Computed values

Formula & Case & Method & Remark & Computed doping-induced band gap change between the host-like band edges [eV] \\
\hline
Ge-doped InSb (F-43m, 4.5×10²⁰ cm⁻³, 3.12% of In sites substituted) & periodically arranged neutral impurities, cell dimensions from r2SCAN+rVV10 for the undoped crystal, no spin-orbit interaction & TASK on r²SCAN geometries & the same calculation in HSE06 missed its lab check & -0.224 \\